First-principles data

## monoclinic PbTiO2 (P2/c, #13)
r²SCAN+U+rVV10 results
volumetric mass density: 7.77 g/cm^3
energy above the convex hull of competing phases: 49 meV per atom
D(EF): 0.14 per eV per atom

## Hf3P4 (Cmmm)
r²SCAN+rVV10 results
volumetric mass density: 7.85 g/cm^3
energy above the convex hull of competing phases: 153 meV per atom
atomisation energy per atom: 6.02 eV per atom
D(EF): 0.27 per eV per atom

## orthorhombic Pt2O3 (Ama2, #40)
DFT (r2SCAN) results
volumetric mass density: 11.25 g/cm^3
atomisation energy per atom: 4.43 eV per atom
D(EF): 0.469 per eV per atom

## monoclinic Mn3ZrS5 (C2/m, #12)
r²SCAN+rVV10 results
volumetric mass density: 4.03 g/cm^3
energy above the convex hull of competing phases: 32 meV per atom
atomisation energy per atom: 4.83 eV per atom